Relaxed structures from a DFT study of the ligand transfer F* + SiCl4 → Cl* + SiFCl3, which hands Cl to a top In atom (originally bonded to 6 F) on InF3(01-12)

They can include metastable forms and reference structures, such as a clean host or a free molecule. Learned potentials proposed many of the starting structures, and made any amorphous part.

A slab (Cl4F72In24Si), relaxed in r2SCAN+rVV10 with the first 24 atoms held:
101
Lattice="11.4597 0 0 5.7299 10.2496 0 0 0 27.5" pbc="T T F"
F 4.925 1.24 6.003
F 10.655 1.24 6.003
F 7.801 6.435 6
F 13.531 6.436 6
F 10.554 8.828 6.565
F 16.284 8.828 6.565
F 7.689 9.105 6.56
F 13.419 9.105 6.56
F 5.389 3.709 6.727
F 11.118 3.709 6.727
F 2.524 3.971 6.723
F 8.254 3.971 6.723
In 0.406 0.037 7.272
In 6.136 0.037 7.272
F 1.966 1.437 7.312
F 7.696 1.437 7.312
In 3.796 2.465 7.317
In 9.526 2.465 7.317
In 6.662 5.218 7.319
In 12.392 5.218 7.319
F 4.825 6.239 7.313
F 10.555 6.239 7.314
In 9 7.645 7.278
In 14.73 7.645 7.277
F 4.726 0.991 8.481
F 10.463 0.998 8.484
F 7.554 6.72 8.463
F 13.286 6.72 8.461
F 9.628 8.368 9.129
F 15.351 8.362 9.135
F 6.774 9.59 9.129
F 12.493 9.568 9.119
F 3.719 3.345 9.195
F 9.455 3.341 9.197
F 6.616 4.299 9.181
F 12.349 4.314 9.194
F 5.841 6.777 10.536
F 11.584 6.773 10.534
F 3.007 0.879 10.612
F 8.736 0.874 10.6
F 8.798 5.919 10.607
F 14.515 5.921 10.629
F 5.959 1.767 10.688
F 11.694 1.764 10.724
In 4.098 2.571 11.099
In 9.826 2.562 11.104
In 6.947 5.111 11.077
In 12.674 5.107 11.108
In 9.802 7.652 11.095
In 15.519 7.66 11.112
In 6.948 10.236 11.113
In 12.665 10.238 11.087
F 7.957 8.48 11.53
F 13.662 8.481 11.518
F 5.101 4.309 11.58
F 10.827 4.303 11.589
F 10.862 9.362 11.59
F 16.6 9.364 11.572
F 2.323 3.455 11.683
F 8.05 3.456 11.66
F 4.27 1.813 13.042
F 7.274 5.893 12.98
F 12.981 5.895 13.028
F 4.377 6.908 13.029
F 10.175 6.894 13.009
F 1.384 0.621 13.104
F 7.123 0.663 13.052
F 9.975 1.841 13.068
F 6.358 3.436 13.708
F 12.068 3.462 13.744
F 14.941 9.254 13.77
F 9.145 9.207 13.863
F 3.388 4.028 14.802
In 7.225 4.961 14.836
F 11.97 8.706 14.781
In 4.878 2.56 14.885
In 10.6 2.561 14.917
F 9.09 3.997 14.874
In 12.979 4.963 14.885
In 10.134 7.7 14.92
F 6.181 8.738 14.859
In 13.452 10.185 14.895
In 4.341 7.737 14.951
In 7.689 10.184 14.979
F 5.593 6.145 15.357
F 8.47 6.496 15.417
F 11.377 6.177 15.511
F 14.217 6.484 15.546
F 6.105 1.036 15.611
F 8.999 1.421 15.624
F 3.221 1.501 15.567
F 11.821 1.057 15.677
F 6.108 3.727 16.172
F 11.85 3.727 16.204
F 14.567 8.983 16.214
Cl 9.031 9.003 16.8
F 5.17 7.847 17.359
Cl 10.427 0.199 18.631
Si 16.147 8.447 18.757
Cl 14.328 7.704 19.168
Cl 6.038 7.818 20.11

A slab (Cl4F72In24Si), relaxed in r2SCAN+rVV10 with the first 24 atoms held:
101
Lattice="11.4597 0 0 5.7299 10.2496 0 0 0 27.5" pbc="T T F"
F 4.925 1.24 6.003
F 10.655 1.24 6.003
F 7.801 6.435 6
F 13.531 6.436 6
F 10.554 8.828 6.565
F 16.284 8.828 6.565
F 7.689 9.105 6.56
F 13.419 9.105 6.56
F 5.389 3.709 6.727
F 11.118 3.709 6.727
F 2.524 3.971 6.723
F 8.254 3.971 6.723
In 0.406 0.037 7.272
In 6.136 0.037 7.272
F 1.966 1.437 7.312
F 7.696 1.437 7.312
In 3.796 2.465 7.317
In 9.526 2.465 7.317
In 6.662 5.218 7.319
In 12.392 5.218 7.319
F 4.825 6.239 7.313
F 10.555 6.239 7.314
In 9 7.645 7.278
In 14.73 7.645 7.277
F 4.724 0.989 8.481
F 10.464 0.999 8.484
F 7.556 6.719 8.463
F 13.289 6.718 8.462
F 9.626 8.369 9.129
F 15.352 8.368 9.13
F 6.774 9.596 9.133
F 12.492 9.567 9.118
F 3.718 3.342 9.197
F 9.454 3.339 9.199
F 6.617 4.3 9.181
F 12.348 4.309 9.191
F 5.84 6.776 10.526
F 11.578 6.768 10.526
F 3.007 0.877 10.625
F 8.736 0.873 10.601
F 8.797 5.919 10.611
F 14.515 5.918 10.626
F 5.958 1.766 10.687
F 11.691 1.762 10.733
In 4.098 2.571 11.102
In 9.822 2.562 11.107
In 6.945 5.113 11.079
In 12.672 5.105 11.102
In 9.801 7.652 11.095
In 15.517 7.658 11.103
In 6.947 10.235 11.121
In 12.665 10.237 11.086
F 7.956 8.478 11.53
F 13.657 8.473 11.504
F 5.099 4.311 11.577
F 10.825 4.303 11.59
F 10.862 9.361 11.592
F 16.599 9.358 11.572
F 2.321 3.454 11.681
F 8.047 3.458 11.663
F 7.122 0.673 13.046
F 4.267 1.823 13.049
F 7.267 5.902 12.981
F 12.974 5.893 13.019
F 4.401 6.903 13.016
F 10.177 6.906 13.013
F 1.362 0.596 13.124
F 9.971 1.843 13.073
F 6.351 3.453 13.711
F 12.071 3.454 13.743
F 14.927 9.25 13.743
F 9.129 9.212 13.873
F 3.389 4.042 14.811
In 7.228 4.973 14.839
F 11.98 8.716 14.78
In 4.876 2.571 14.892
In 10.598 2.567 14.921
F 9.091 4.007 14.865
In 12.971 4.964 14.878
In 4.335 7.739 14.928
In 10.139 7.714 14.924
In 13.456 10.196 14.886
F 6.165 8.749 14.959
In 7.687 10.191 15.007
F 5.609 6.177 15.385
F 8.47 6.511 15.418
F 11.376 6.187 15.51
F 14.2 6.504 15.496
F 6.109 1.046 15.605
F 8.993 1.433 15.623
F 3.222 1.511 15.575
F 11.823 1.075 15.695
F 6.108 3.744 16.173
F 11.841 3.743 16.201
F 14.609 9.004 16.189
Cl 9.061 9.013 16.808
Cl 4.847 7.392 18.056
Cl 12.964 7.45 18.38
Si 14.716 8.178 19.057
Cl 14.757 10.187 19.06
F 14.884 7.692 20.543
